Simulation summary

When ScSbS3 [Pnma] is calculated with r²SCAN+rVV10, the mass density is 3.65 g/cc, the signed distance to the hull of all other phases (positive above) is 44 meV per atom and the cohesive energy is 4.47 eV per atom.
When zirconium tin germanide (ZrSnGe) [P4/mmm] is calculated with DFT (r2SCAN), the mass density is 6.63 g/cc, the signed distance to the hull of all other phases (positive above) is 271 meV per atom, the cohesive energy is 4.59 eV per atom and the density of states at the Fermi level is 0.47 per eV per atom.
We ran DFT (r2SCAN) on Hg3Cd4Te6I2 [Cm] and found that its mass density is 6.24 g/cc, its signed distance to the hull of all other phases (positive above) is 26 meV per atom and its cohesive energy is 1.88 eV per atom.
When SrCoSb2S5 [P2_12_12_1] is calculated with DFT (r2SCAN), the mass density is 4.39 g/cc, the signed distance to the hull of all other phases (positive above) is 73 meV per atom and the cohesive energy is 3.72 eV per atom.
When nickel hafnium selenide (NiHfSe4) [P2] is calculated with r²SCAN+rVV10, the mass density is 7.09 g/cc, the signed distance to the hull of all other phases (positive above) is 25 meV per atom and the cohesive energy is 4.65 eV per atom.
When molybdenum phosphide (Mo5P3) [Amm2] is calculated with r²SCAN+rVV10, the mass density is 8.03 g/cc, the signed distance to the hull of all other phases (positive above) is 264 meV per atom, the cohesive energy is 5.37 eV per atom and the density of states at the Fermi level is 0.54 per eV per atom.
We ran r²SCAN+rVV10 on LiBiO3 [Pccn] and found that its mass density is 7.57 g/cc, its signed distance to the hull of all other phases (positive above) is -6 meV per atom and its cohesive energy is 3.94 eV per atom.
When strontium technetium oxide (SrTcO3) [C2/m] is calculated with DFT (r2SCAN), the mass density is 5.16 g/cc, the signed distance to the hull of all other phases (positive above) is 136 meV per atom and the cohesive energy is 5.61 eV per atom.
We ran DFT (r2SCAN) on copper zinc oxide (Cu2ZnO2) [P2_1] and found that its mass density is 6.14 g/cc, its signed distance to the hull of all other phases (positive above) is 60 meV per atom, its cohesive energy is 3.89 eV per atom and its density of states at the Fermi level is 0.02 per eV per atom.
When Cu2HfO5 [P21] is calculated with r²SCAN+U, the mass density is 7.48 g/cc and the signed distance to the hull of all other phases (positive above) is 193 meV per atom.
When cobalt technetium oxide (CoTcO3) [R-3] is calculated with DFT (r2SCAN), the mass density is 6.41 g/cc, the signed distance to the hull of all other phases (positive above) is 35 meV per atom and the cohesive energy is 5.33 eV per atom.
When GeRu2O5 [P21] is calculated with DFT (r2SCAN), the mass density is 7.12 g/cc, the signed distance to the hull of all other phases (positive above) is 86 meV per atom, the cohesive energy is 5.10 eV per atom and the density of states at the Fermi level is 0.14 per eV per atom.
We ran r²SCAN+U on Cs2PbFeI5F [Cm] and found that its mass density is 5.01 g/cc.
When Sr3YSb3 [R3c] (no spin) is calculated with DFT (r2SCAN), the mass density is 5.06 g/cc and the cohesive energy is 3.77 eV per atom.
When hafnium sulfide (Hf4S5) [Cm] (spin-unpolarized) is calculated with r²SCAN+rVV10, the mass density is 8.78 g/cc, the cohesive energy is 6.44 eV per atom and the density of states at the Fermi level is 0.324 per eV per atom.
When cobalt nickel silicide (Co3NiSi8) [Pm-3m] is calculated with DFT (r2SCAN), the mass density is 5.06 g/cc, the signed distance to the hull of all other phases (positive above) is -10 meV per atom, the cohesive energy is 5.10 eV per atom and the density of states at the Fermi level is 0.26 per eV per atom.
We ran DFT (r2SCAN) on Fe2GeO5 [Cc] and found that its mass density is 5.44 g/cc and its cohesive energy is 5.11 eV per atom.
Experimentally, MnS (Fm-3m) has a density of 4 g/cm³ (α, cubic, 298 K) and a cohesive energy of 773 kJ/mol (heats of formation). We ran DFT (r2SCAN) on alpha-MnS [Fm-3m] and found that its mass density is 4.19 g/cc and its cohesive energy is 4.17 eV per atom.
We ran DFT (r2SCAN) on Ag2HfSiO5 [P2_1/c] and found that its mass density is 7.33 g/cc, its signed distance to the hull of all other phases (positive above) is 43 meV per atom and its cohesive energy is 5.75 eV per atom.
When NiSc2SbO6 [P-1] is calculated with r²SCAN+U+rVV10, the mass density is 4.93 g/cc and the signed distance to the hull of all other phases (positive above) is 52 meV per atom.
We ran DFT (r2SCAN) on manganese aluminum tin silicide (Mn2AlSn3Si3) [I4mm] and found that its mass density is 6.02 g/cc, its signed distance to the hull of all other phases (positive above) is 141 meV per atom, its cohesive energy is 3.80 eV per atom and its density of states at the Fermi level is 0.37 per eV per atom.
We ran r²SCAN+rVV10 on thallium lead bismuth oxide (TlPb2BiO4) [Pmn2_1] and found that its mass density is 9.51 g/cc, its signed distance to the hull of all other phases (positive above) is 10 meV per atom and its cohesive energy is 3.99 eV per atom.
When the Sc-Cr-Zn compound ScCr2Zn [P4/mmm] is calculated with DFT (r2SCAN), the mass density is 5.54 g/cc, the signed distance to the hull of all other phases (positive above) is 217 meV per atom, the cohesive energy is 3.10 eV per atom and the density of states at the Fermi level is 0.54 per eV per atom.
When Y2ZrGeSe6 [Fdd2] (spin-unpolarized) is calculated with r²SCAN+rVV10, the mass density is 5.05 g/cc and the cohesive energy is 5.05 eV per atom.